Simulation summary

With HSE06, we obtain for Zn$_{5}$S$_{2}$SeTe$_{2}$ (R3m, rhombohedral) (remark: without LO-TO splitting) a maximum zone-center phonon frequency (no LO-TO splitting) of 325 cm⁻¹.
Calculations on Ag3AsSe4 (P-43m) with HSE06 yield a bulk modulus B of 44 GPa.
Calculations on LiSrCuF$_{6}$ (P312, trigonal) with HISS yield a magnetic moment of 0.22 μ_B/atom.
Calculations on Pd$_{7}$Ag (Fm$\bar{3}$m, cubic) with rev-vdW-DF2 yield a V/N of 15.2 A^3/atom.
With PBEsol, we obtain for Sr2NiCuP2 (P-6m2) a bulk modulus B of 81 GPa.
Calculations on KNaMg$_{2}$Ge$_{4}$O$_{10}$F$_{2}$ (C2/m, monoclinic) with r2SCAN+rVV10 yield a formation energy from the elements of -2.39 eV per atom.
With LDA, we obtain for HfSc3Ga4Sb4 (I4mm) (remark: doubtful: it includes the strain energy of another functional's geometry) a formation energy from the elements of -0.52 eV per atom.
Calculations on magnesium telluride (P4$_{2}$/mnm, tetragonal) with PBEsol yield a lowest zone-centre optic mode frequency (negative when imaginary) of 12.51 cm⁻¹.
With PET-MAD-S 1.6 (machine-learned potential), we obtain for Ba2RuRhPb2 (P-4m2) a formation energy from the elements of -0.34 eV per atom.
With LAK, we obtain for CdPbGeO$_{4}$ (Pmc2$_{1}$, orthorhombic) (+0.8% biaxial strain in the (100) plane) a density of states N(E) averaged over approximately E$_{F}$ ± 0.4 eV of 0.101 states/eV per atom.
Calculations on CoAl$_{7}$ (Fm$\bar{3}$m, cubic) with LDA yield a density of states N(E) averaged over approximately E$_{F}$ ± 0.2 eV of 0.516 states/eV per atom.
Calculations on ordered Ge$_{0.5}$Si$_{2.5}$N$_{4}$ (F$\bar{4}$3m, cubic) (-0.8% uniaxial strain along [111]) with PBEsol yield an E(ε) − E(0) of 1.189 meV atom⁻¹ and a uniaxial stress (+ tensile, − compressive) of -5.591 GPa.
With rev-vdW-DF2, we obtain for LiIrS$_{2}$ (P$\bar{3}$m1, trigonal) a hole effective mass (harmonic mean over directions) of 0.746 m0, a G$_{Hill}$ of 45.21 GPa, an isotropic Young's modulus in the Voigt–Reuss–Hill (VRH) scheme of 113.8 GPa, an elastic tensor component C$_{11}$ of 198.3 GPa and an elastic tensor component C$_{12}$ of 64.78 GPa.
With PBEsol, we obtain for Mn$_{5}$Si (Cmmm, orthorhombic) a density ρ of 7.914 g/cm3, a mean nearest-neighbor separation of 2.388 Å, a unit-cell parameter a of 3.869 Å, a unit-cell edge length b of 8.481 Å, a c-axis lattice parameter of 3.873 Å and a ⟨d$_{NN}$⟩ (Si site, 12-fold coordination) of 2.515 Å.
Calculations on SrAu$_{2}$ (Fd$\bar{3}$m, cubic) with WC yield a density of states N(E) averaged over approximately E$_{F}$ ± 0.2 eV of 0.668 states/eV per atom.
Calculations on NiAs-type ScTe (P63/mmc) (+3% uniaxial strain along [11-20]) with PBEsol yield a density of states N(E) averaged over approximately E$_{F}$ ± 0.2 eV of 0.811 states/eV per atom, an E(ε) − E(0) of 4.662 meV atom⁻¹ and a uniaxial stress (+ tensile, − compressive) of 1.910 GPa.
With r2SCAN, we obtain for Ca2AgO6I (R3) (+3% uniaxial strain along [1-100]) (remark: doubtful: this method may have relaxed the cell to another structure than the given one) a theoretical lowest direct band-gap energy E$_{dir}$ of 1.751 eV.
Calculations on TaNbAu3 (Cmcm) with r2SCAN+SOC yield a density of states N(E) averaged over approximately E$_{F}$ ± 0.4 eV of 0.643 states/eV per atom.
With r2SCAN, we obtain for CsVOBr$_{4}$ (C2, monoclinic) a mean nearest-neighbour distance of Br of 2.437 Å.
Calculations on NiAl$_{2}$ (I4/mcm, tetragonal) with r2SCAN+rVV10 yield a V/N of 13.5 A^3/atom.
With r2SCAN+SOC, we obtain for LaRh$_{2}$Si$_{2}$N (I4/mmm, tetragonal) (+3% biaxial strain in the (100) plane) a density of states N(E) averaged over approximately E$_{F}$ ± 0.2 eV of 0.375 states/eV per atom, an E(ε) − E(0) of 24.29 meV atom⁻¹ and a mean in-plane stress (negative in compression) of 7.893 GPa.
With WC, we obtain for Al$_{6}$Si$_{5}$ (R$\bar{3}$c, rhombohedral) (-2.4% biaxial strain in the (0001) plane) a theoretical lowest direct band-gap energy E$_{dir}$ of 0.792 eV.
Calculations on zinc aluminate spinel (-2% biaxial strain in the (110) plane) with r2SCAN+D3(BJ)-ATM yield a theoretical lowest direct band-gap energy E$_{dir}$ of 4.861 eV.
With LDA, we obtain for La$_{2}$AlSi$_{2}$ (Immm, orthorhombic) a formation energy from the elements of -0.65 eV per atom.
Calculations on NiGaF6 (R-3) with HSE06 (remark: doubtful: a missing or small moment may come from starting with too little spin, or none) yield a theoretical energy gap of 1.94 eV.
Calculations on IrInO4 (I41md) (on the lattice of IrAlO4) with rev-vdW-DF2 yield a density of states N(E) averaged over approximately E$_{F}$ ± 0.4 eV of 0.465 states/eV per atom.
With PBEsol, we obtain for MgPt$_{3}$O$_{6}$ (Cmmm, orthorhombic) a formation energy from the elements of -1.09 eV per atom.
Calculations on Ca$_{2}$ScAuO$_{6}$ (Fm$\bar{3}$m, cubic) with LDA yield an orientationally averaged electronic relative permittivity ε$_{r}$,∞ of 5.809, a long-wavelength index of refraction (isotropic average) of 2.410 and a birefringence n$_{∥}$ − n$_{⊥}$ relative to the optic axis of 0.000.
With PET-OMAD-S (machine-learned potential), we obtain for ordered Sn$_{0.4}$Ge$_{0.6}$ (R3m, rhombohedral) (remark: without LO-TO splitting) a maximum zone-center phonon frequency (no LO-TO splitting) of 258 cm⁻¹.
With r2SCAN+D3(BJ), we obtain for SnMoS3Te (P3m1) a lowest zone-centre optic mode frequency (negative when imaginary) of 21.35 cm⁻¹.
Calculations on K3MgCoBiO6 (C2) with PET-OMat-S (machine-learned potential) yield a lowest zone-centre optic mode frequency (negative when imaginary) of 103.1 cm⁻¹.
Calculations on CdPbAs$_{2}$ (P$\bar{4}$m2, tetragonal) with vdW-DF2 yield a formation energy from the elements of -0.01 eV per atom.